low-density non-crystalline InGaZnO₄ (mass density 4.75 g/cm³), O atom (bonded to 1 In and 2 Zn at 1.92 to 2.04 Å), quenched sample no. 1, free of defects / HSE06 on r²SCAN geometries (remark: such values missed their lab check; a learned potential made the glass) / electric quadrupole coupling constant C_Q of the O-17 nucleus: -4.00 MHz